At the r2SCAN level, an O vacancy with added H and Cl near the interface of SiO2 on Si(001) (model 2) (0.8 Å into the Si from interface 1) (remark: one site in one model; shallow levels aren't counted) shows a thermodynamically stable charge state across the entire band gap of Si of 0.00 e.